Calculated properties

rev-vdW-DF2 gives atomic N adsorbed on Mo(110) a shortest bond from adsorbate N to surface Mo of 1.95 Å.